## Pd(111)/w-GaN(0001)/Pd(111) capacitor in short circuit, 8-cation-layer film, fcc Pd electrodes strained to the film's lattice, monodomain, sharp interfaces
PBEsol in Quantum ESPRESSO on r²SCAN+rVV10 geometries results
remark: the same calculation in HSE06 missed its lab check; in GaN, electron barriers came out too high and hole barriers too low
φBn at the interface where P points from the electrode into the film: 1.26 eV
electron Schottky barrier height with polarization pointing toward the interface: 1.03 eV
hole Schottky barrier height with polarization pointing away from the interface: 0.68 eV
hole Schottky barrier height with polarization pointing toward the interface: 0.91 eV

## amorphous InGaZnO4, Ga atom (with a share of the trapped electrons; neighbours O at 1.84, 1.88 and 1.96 Å; nearest metal Zn at 2.66 Å; 1.52 Å from the defect) at an O vacancy (charge 0; the missing O was bonded to 1 In, 1 Ga and 2 Zn; nearest metals Ga at 1.5 Å, Zn at 1.7 Å, In at 2.3 Å, Zn at 2.6 Å and Zn at 3.3 Å)
HSE06 ΔSCF on r²SCAN geometries results
remark: not checked against measurements; a learned potential made the glass
Ga 2p XPS binding energy shift vs. the mean over Ga atoms in the defect-free film: -0.77 eV

## AgCl (100), reaction Ag(CF3COO)* → Ag vacancy + Ag(CF3COO)(g) at a top Ag atom (originally bonded to 4 Cl), 1.81 nm² surface cell
ωB97M-V//r²SCAN+rVV10 results
remark: not checked against measurements; the whole slab distorted, so it may not be the real surface
energy cost of releasing the etch product from the surface into the gas phase: 2.73 eV

## Si40O70 model of amorphous SiOₓ with x = 1.75, reaction Si-O + H2O → Si-OH + H-O of one molecule with one Si-O bond, scission of a representative 1.62 Å bond, with 4 O around the attacked silicon and 2 Si subtending 125° at the leaving oxygen
rev-vdW-DF2 on r²SCAN+rVV10 geometries results
remark: not checked against measurements; the glass is a bond-switching model
energy of the molecular precursor state relative to the gas-phase molecule plus the empty glass: -0.40 eV

## bare m-ZrO2(-111) surface, O atom (in HO2; bonded to O, and to 2 Zr of the surface) of reacted H2O2 (split into HO2 (on Zr) and H (on O)), areal coverage of 0.75 per square nanometer
r²SCAN ΔSCF on r²SCAN+rVV10 geometries results
remark: not checked against measurements; other products may be lower
initial-state part of the O 1s shift (relative to O bonded to H and O in gaseous H2O2): -0.42 eV

## amorphous In-Ga-Zn oxide (In:Ga:Zn = 2:1:1), Ga atom (bonded to 4 O; 3.76 Å from the defect) at interstitial H (charge -1; as H on metal; nearest metals Zn at 1.5 Å, Ga at 2.1 Å, In at 2.6 Å, In at 3.2 Å and Ga at 3.5 Å)
HSE06 on r²SCAN geometries results
remark: such values missed their lab check; a learned potential made the glass; usually not the lowest form at this charge
⁷¹Ga quadrupolar coupling constant C_Q: 19.7 MHz

## single gas-phase pair of neutral Sc and Ni atoms, state: lowest found, energy reference: free atoms
scalar-relativistic PBE0 results
remark: not checked against measurements
interatomic potential at 1.8 Å: -1.289 eV

## P21/c monoclinic phase of ZrO2 with Al dopants at 6.25% of cation sites and charge-neutralizing O vacancies at 1.56% of sites, epitaxially strained to the (001) plane of the polar phase at -2% biaxial strain, in its own lowest-energy orientation, single Zr30Al2O63 SQS
r²SCAN+rVV10 results
ρ: 5.827 g/cc
effective phonon frequency of the polar modes: 355 1/cm

## gas-phase reaction HCl + cyclo[OSiH2OSiH2] → HOSiH2OSiH2Cl, second reactant: a molecular model of a siloxane ring of two Si; surface modeled: silica
ωB97X-D3(BJ) results
ΔS_rxn at 298 K and 1 bar: -97.2 J/(mol K)
zero-point energy correction to the reaction enthalpy: 12.5 kJ/mol

## imidazole adsorbed on α-cristobalite SiO2(101) with 2.4 OSiMe3 and 2.4 OH per nm², 0.61 intact molecules per nm²
RPBE-D3//r²SCAN+rVV10 results
remark: not checked against measurements; one of several forms of this termination
adsorption energy, negative when adsorption is favourable: -0.74 eV

## zinc-blende SiGe [F-43m], Pd on Si's site, an ordered alloy, in its lowest form at each charge
DD-r²SCAN results
remark: not checked against measurements
minimum principal component of the elastic dipole tensor, charge state +1, Fermi level at the valence band maximum (positive for expansion): -2.5 eV
middle principal elastic dipole moment at charge +1, Fermi level at VBM (sign convention: positive expands the crystal): -1.5 eV
largest elastic dipole eigenvalue at charge +1, Fermi energy at the valence-band maximum (positive if the lattice expands): 6.5 eV

## the gas-phase oxidative addition Ru(CO)4 + NH3 → RuH(NH2)(CO)4
transition-state theory with Eckart tunneling on ωB97M-V//ωB97X-D3(BJ) results
remark: this method missed its lab check on rates; may be far slower at low pressure
log10 of the ratio of reaction rate to collision rate at 100 °C in the high-pressure limit: -14.5
log10 of the ratio of reaction rate to collision rate at 200 °C in the high-pressure limit: -12.5
log10 of the ratio of reaction rate to collision rate at 300 °C in the high-pressure limit: -11.0
log10 of the ratio of reaction rate to collision rate at 400 °C in the high-pressure limit: -10.0